At the r2SCAN meta-GGA level, NaYMgWO6 in P21 (temp. 300 K) shows a phonon thermal conductivity along the a axis of 4.6 W m⁻¹ K⁻¹, a lattice thermal conductivity κ_l in the b direction of 5.0 W m⁻¹ K⁻¹ and a κ_lat (c axis) of 3.9 W m⁻¹ K⁻¹.

According to r2SCAN meta-GGA, AgPd2(PO4)2 in Fddd (temp. 600 K) has a phonon thermal conductivity along the a axis of 3.6 W m⁻¹ K⁻¹, a lattice thermal conductivity κ_l in the b direction of 1.9 W m⁻¹ K⁻¹ and a κ_lat (c axis) of 2.6 W m⁻¹ K⁻¹.

According to r2SCAN+rVV10, CsAuPSeS2 in C2/m (at 300 K) has a lattice thermal conductivity of 1.2 W m⁻¹ K⁻¹, a monoisotopic lattice thermal conductivity of 1.2 W m⁻¹ K⁻¹, a lattice thermal conductivity at a grain size of 100 nm of 0.90 W m⁻¹ K⁻¹, a thermal diffusivity of the lattice of 0.89 mm²/s, a C_V per unit volume of 1.33 MJ/(m³ K) and an anharmonic phonon linewidth as a percentage of phonon frequency (weighted by heat capacity) of 2.3.

At the r2SCAN meta-GGA level, MAB phase Mn2AlB2 (temp. 300 K) (remark: metallic, and in good metals electrons carry most of the heat; the lattice part leaves out scattering by electrons, so may be too high) shows a phonon thermal conductivity along the a axis of 43 W m⁻¹ K⁻¹, a lattice thermal conductivity κ_l in the b direction of 31 W m⁻¹ K⁻¹ and a κ_lat (c axis) of 31 W m⁻¹ K⁻¹.

According to r2SCAN+rVV10, MgGaAlTe4 in I-4 (temp. 300 K) has a phonon thermal conductivity along the a axis of 4.3 W m⁻¹ K⁻¹, a lattice thermal conductivity κ_l in the b direction of 4.3 W m⁻¹ K⁻¹ and a κ_lat (c axis) of 5.7 W m⁻¹ K⁻¹.

At the r2SCAN+U level, NaFePO4 in Pnma (at 600 K) shows a phonon thermal conductivity along the a axis of 1.6 W m⁻¹ K⁻¹, a lattice thermal conductivity κ_l in the b direction of 2.5 W m⁻¹ K⁻¹ and a κ_lat (c axis) of 2.0 W m⁻¹ K⁻¹.

According to r2SCAN meta-GGA, Dy3CuSiS7 in P63 (at 600 K) has a phonon thermal conductivity along the a axis of 1.1 W m⁻¹ K⁻¹, a lattice thermal conductivity κ_l in the b direction of 1.1 W m⁻¹ K⁻¹ and a κ_lat (c axis) of 1.3 W m⁻¹ K⁻¹.

According to r2SCAN meta-GGA, NaZnAs in P4/nmm (temp. 300 K) has a lattice thermal conductivity of 2.6 W m⁻¹ K⁻¹, a monoisotopic lattice thermal conductivity of 2.7 W m⁻¹ K⁻¹, a lattice thermal conductivity at a grain size of 100 nm of 2.2 W m⁻¹ K⁻¹, a thermal diffusivity of the lattice of 1.3 mm²/s, a C_V per unit volume of 1.97 MJ/(m³ K) and an anharmonic phonon linewidth as a percentage of phonon frequency (weighted by heat capacity) of 2.7.

At the r2SCAN+rVV10 level, Cs3Ac3ThSe8 in R-3m (temp. 600 K) shows a lattice thermal conductivity of 0.65 W m⁻¹ K⁻¹, a monoisotopic lattice thermal conductivity of 0.65 W m⁻¹ K⁻¹, a lattice thermal conductivity at a grain size of 100 nm of 0.55 W m⁻¹ K⁻¹, a thermal diffusivity of the lattice of 0.63 mm²/s, a C_V per unit volume of 1.03 MJ/(m³ K) and an anharmonic phonon linewidth as a percentage of phonon frequency (weighted by heat capacity) of 4.3.

According to r2SCAN meta-GGA, CaAl12O19 in P63mc (at 300 K) has a phonon thermal conductivity along the a axis of 3.6 W m⁻¹ K⁻¹, a lattice thermal conductivity κ_l in the b direction of 3.6 W m⁻¹ K⁻¹ and a κ_lat (c axis) of 2.3 W m⁻¹ K⁻¹.

According to r2SCAN meta-GGA, ordered Cs2K0.5Li0.5GaF6 in R-3m (temp. 300 K) has a phonon thermal conductivity along the a axis of 0.83 W m⁻¹ K⁻¹, a lattice thermal conductivity κ_l in the b direction of 0.83 W m⁻¹ K⁻¹ and a κ_lat (c axis) of 0.75 W m⁻¹ K⁻¹.

At the r2SCAN meta-GGA level, Hf2TiO6 in P42/mnm (temp. 600 K) shows a phonon thermal conductivity along the a axis of 3.4 W m⁻¹ K⁻¹, a lattice thermal conductivity κ_l in the b direction of 3.4 W m⁻¹ K⁻¹ and a κ_lat (c axis) of 3.9 W m⁻¹ K⁻¹.